{"compound": "Re(0001) with 3.8 F per nm² on its terrace", "system": "etch step *ReF4 + *F → ReF5(g) (the Re is an adatom, and takes F from the terrace), 1.05 nm² cell", "method": "r2SCAN+rVV10", "remark": "not checked against measurements; the open-shell product is less sure", "ΔE_rxn (to separated products) [eV]": 4.05, "energy change on desorption of the gaseous product [eV]": 3.09, "desorption energy of the gas-phase product from its most stable adsorbed configuration found [eV]": 3.82}